Simulation summary

Compound, Symmetry, Case, Functional, Remark, Result
AlCaAsO (112̄0) surface, "P6₃mc, #186", slab thickness = 9.7 Å, LDA, doubtful: it includes the strain energy of another functional's geometry, surface energy 0.95 J/m²
Mn₂Ti₃Hf (101) surface, "P4/mmm, #123", slab thickness = 5.7 Å, PBEsol, doubtful, density of states within about 0.2 eV of the Fermi level 1.106 states/eV per atom; spin polarisation near the Fermi level -8.84 %; largest spin moment on one atom 2.940 μB
Zn₄MgCa₂Ge₃, "P4̄m2, #115", "Ag_Mg center, 1 of 4 replaced", PBEsol, -, substitution energy 0.09 eV
inverse trirutile Cr₂TeO₆ (001) surface, -, slab thickness = 9.1 Å, HSE06, doubtful: the cell's symmetry or starting geometry may have kept it from a lower structure, calculated band gap 2.91 eV
GaCuSr₂ (112̄0) surface, "R3m, #160", slab thickness = 8.7 Å, r²SCAN, -, work function 2.85 eV
NbCu₃S₂Te₂, "Cmm2, #35", "Se_S center, 1 of 8 replaced", HSE06, -, substitution energy 0.17 eV
LaSb (lanthanum monoantimonide), -, "thin (110)-oriented layer, film thickness ~15 Å", HSE03, -, calculated band gap 0.00 eV
RhIr₄La₂Ge₃, "P4̄m2, #115", "V_La (q = 0) center, supercell size: 30 atoms", HSE12s, -, density of states within about 0.4 eV of the Fermi level 0.427 states/eV per atom
Pd₄La₂P₃, "C2, #5", "V_Pd (q = 0) center (4-fold site), supercell size: 36 atoms", PBEsol, -, density of states within about 0.4 eV of the Fermi level 0.286 states/eV per atom
Mo₂S₂SeTe, -, 2D form, BEEF-vdW, -, calculated widest gap near the Fermi level 1.486 eV; calculated gap between filled and empty levels 1.486 eV
Au2AgIn2Sn, P-4m2, "Ge substituting for Sn, 1 in 4", PBEsol, -, density of states within about 0.4 eV of the Fermi level 0.350 states/eV per atom
Sr6Sn2O, P21/c, "neutral Sr-on-Sn antisite, 36-atom cell", PBEsol, -, mean outward shift of the defect site's first shell of neighbours 0.154 Å; largest shift of a host atom 0.431 Å